Compound & Symmetry & Functional & E_f [eV/atom] & experimental value \\
\hline
OI-HfO2 & - & PBEsol & -3.6 & HfO2 (monoclinic, P21/c): formation enthalpy = -1113 kJ/mol (298 K) \\
GeSc2Te4 & I-4m2 & PET-MAD-S 1.6 (machine-learned potential) & -1.0 & - \\